Computed values

1. orthorhombic MgGa2O4 (magnesium gallate) (space group Pnma), under +3.38% shear between [100] and [010]: LMBJ computed band gap 5.30 eV
2. rhombohedral Nb2Co3Sn2 (space group R3m): PET-OMat-S (machine-learned potential) bulk modulus 164 GPa